DFT results

formula	space group	system	functional	remark	specific surface energy [J m⁻²]
CuScB	No. 63	(100) face, 6.8 Å film	HSE06	doubtful: it includes the strain energy of another functional's geometry	2.29
IrPt3	P4/nmm	(100) surface, 6.9 Å film	HSE06	doubtful: it includes the strain energy of another functional's geometry	2.25
YScIn2N4	P21/m	(010) surface, 5.0 Å film	HSE06	-	2.09
AgScLa2	No. 99	(110) face, 10.0 Å film	HSE06	doubtful: it includes the strain energy of another functional's geometry	0.74
CdMg2N2	No. 139	(110) face, 6.6 Å film	PBEsol	-	0.64
Ga2Ti2Hf	No. 127	(100) face, 10.8 Å film	rev-vdW-DF2	doubtful: it includes the strain energy of another functional's geometry	2.24
TaTi2C2N	No. 164	(10-10) face, 8.0 Å film	PBEsol	-	3.77
Sn3Pd2Mg8	No. 65	(100) face, 4.3 Å film	r2SCAN	-	0.56
Zn2AgY3	No. 123	(110) face, 10.0 Å film	rMS-RPBEl	doubtful: it includes the strain energy of another functional's geometry	1.06
Pd3Ta	No. 59	(100) face, 9.1 Å film	rev-vdW-DF2	doubtful: it includes the strain energy of another functional's geometry	2.15
Sc4S	No. 166	(10-11) face, 5.8 Å film	HSE06	doubtful: it includes the strain energy of another functional's geometry	0.91
MgHfZrZn	P4mm	(110) surface, 10.9 Å film	HSE06	doubtful: it includes the strain energy of another functional's geometry	1.52